First-principles data

| compound | space group | theory | result | experiment |
|---|---|---|---|---|
| NaCa₆GdF₁₆ | P-6m2, #187 | r2SCAN meta-GGA | theoretical band gap 5.7 eV | - |
| monoclinic MoO₂ | - | r2SCAN meta-GGA | density 6.47 g/cm³; cohesive energy 5.88 eV/atom; states at Fermi level 0.16 per eV per atom | density = 6.47 g/cm³ (given as specific gravity), cohesive energy = 6.03 eV per atom (heats of formation) |